r2SCAN with a full core hole run on amorphous InZnO_x (In/Zn = 1/2), O atom (of a hydroxyl; neighbours Zn at 1.96 Å (which has 5 O), Zn at 2.02 Å (4 O), Zn at 2.03 Å (4 O); H at 0.968 Å; 0.97 Å from the defect) at interstitial H (charge +1; as a hydroxyl; nearest metals Zn at 2.5 Å, Zn at 2.6 Å, Zn at 2.6 Å, Zn at 2.7 Å and Zn at 2.9 Å), 1 eV broadening applied, energy calibrant: measured ZnO peak (remark: not checked against measurements; a learned potential made the glass) finished: O K-edge absorption cross section at the 1st of 4 peaks = 1.10 Mb, maximum cross-section σ_max of O K-edge absorption peak 2 of 4 = 1.18 Mb, photoabsorption cross-section σ at the 3rd of 4 O K-edge peaks = 0.62 Mb, O K-edge XAS peak cross-section (peak 4 of 4) = 0.52 Mb